Formula	Space group	System	Method	Remark	Result	measured
Au₂WTa₂	I4/mmm	spin polarization neglected	DFT-r2SCAN	-	formation energy -0.15 eV per atom	-
Cr₅K₄Se₇S₃	Cm	-	DFT-r2SCAN	the magnetic order is undecided	net magnetic moment 0.74 μB per atom	-
27R-SiC	R3m	-	DFT-r2SCAN	-	density 3.22 g/cm³; energy above competing phases -299 meV/atom; cohesive energy 6.44 eV/atom	density 3.21 g/cm³ (27R); SiC (phase not stated): cohesive energy 6.115 eV per atom
Ir₄RhMn₃	Cmmm	transition: Curie	PBE force theorem, Monte Carlo	-	Curie temperature by the force theorem 797 K	-
CuYbTeF	P4/nmm	-	DFT-HSE06	-	theoretical least direct gap 2.42 eV	-
TlLiSe₂	I4̄2d	-	r²SCAN+rVV10	-	net magnetic moment 0.00 μB per atom	-
LiDy3Rh3	R-3	-	DFT-PBE	4f moments left out	net magnetic moment 0.00 μB per atom	-
SnMnBa	P4/nmm	-	r²SCAN+rVV10	-	theoretical band gap 0.00 eV	-
CuMnF4	P21	-	DFT-HSE06	-	band gap by HSE06 3.59 eV	-
silver bismuth telluride	R3̄m	-	DFT-r2SCAN	-	formation energy -0.18 eV per atom	-
SnGaBa	P6₃mc	-	DFT-r2SCAN	-	formation energy -0.67 eV per atom	-
CoVNb₂P₂	Pmc2₁	-	DFT-r2SCAN	-	formation energy -0.88 eV per atom	-
PrFe2Si2	I4/mmm	no spin	DFT-r2SCAN	-	shear modulus 86.1 GPa; Young's modulus 210 GPa	-
Tl2CdBr4	P42/mcm	-	DFT-r2SCAN	-	net magnetic moment 0.00 μB per atom	-
Au₃TeBr	R3m	-	r²SCAN+D4	-	formation energy 0.07 eV per atom	-
Ta₂PbS₃	P6̄m2	-	r²SCAN+rVV10	-	net magnetic moment 0.00 μB per atom	-